We ran HISS on a (1 0 0)-oriented SSn surface [I4/m, No. 87] (5.5-Å-thick slab) and found that its theoretical energy gap is 1.9 eV. As measured, bulk SSn (orthorhombic, Pnma) has a band gap of 1.1 eV (approximate).

We ran HISS on Mo₈W [I4/mmm, No. 139] and found that its theoretical energy gap is 0.0 eV.

When a (1 1 0)-oriented Ba₂O₈Zr₃ surface [C2/m, No. 12] (11.5-Å-thick slab) is calculated with HSEsol, the theoretical energy gap is 5.0 eV.

When a (1 1 0)-oriented half-Heusler RuSbV surface [F4̄3m, No. 216] (12.7-Å-thick slab) is calculated with HISS, the theoretical energy gap is 0.8 eV.

When a sheet of Cu2SnCl6 [R-3] (1 layer) is calculated with r2SCAN+D3(BJ), the theoretical energy gap is 1.0 eV.

When an atomically thin sheet of Hf₂Se₆Sn [P3̄1m, No. 162] (2L) is calculated with HSE06+D3, the theoretical energy gap is 0.8 eV.

We ran HSE06 hybrid DFT on Au₈Pd [I4/mmm, No. 139] and found that its theoretical energy gap is 0.0 eV.

We ran HSE06 hybrid DFT on a (101̄0)-oriented Ni₂Ti surface [P6₃/mmc, No. 194] (4.1-Å-thick slab) and found that its theoretical energy gap is 0.0 eV.

When AgNO₃ [P2₁2₁2, No. 18] is calculated with HSE06 hybrid DFT, the theoretical energy gap is 3.9 eV.

When a (112̄0)-oriented Br₆SnZr surface [R3̄, No. 148] (17.1-Å-thick slab) is calculated with HSE06 hybrid DFT, the theoretical energy gap is 2.5 eV.

When a (101̄0)-oriented Al₃Cu₂NiZr₃ surface [P6̄2m, No. 189] (22.5-Å-thick slab) is calculated with HSE06 hybrid DFT, the theoretical energy gap is 0.0 eV.

We ran HSEsol on the (11-20) surface of CoWP2 [P63/mmc] (8.2 Å film) and found that its theoretical energy gap is 0.0 eV.

We ran HSE06 hybrid DFT on L12 FeNi₃ and found that its theoretical energy gap is 0.0 eV.

When CoFe₇SnTa₃ [R3m, No. 160] is calculated with DFT (PBEsol), the theoretical energy gap is 0.0 eV.

We ran B1WC on Bi₃Na₃S₈Zr [R3̄m, No. 166] and found that its theoretical energy gap is 2.6 eV.

We ran HSE06 hybrid DFT on a (0 0 1)-oriented Al₈Ir₂Rh surface [Immm, No. 71] (11.4-Å-thick slab) and found that its theoretical energy gap is 0.0 eV.